Ti3NiH4 (P4/mmm, #123) by r2SCAN => density 4.93 g cm⁻³, decomposition energy (negative if stable) 44 meV atom⁻¹, atomization energy per atom 3.97 eV per atom, N(E_F) 0.52 per eV per atom
Ga(NH3)F2 (P1, #1) by r2SCAN+D4 => heat of formation -1.32 eV per atom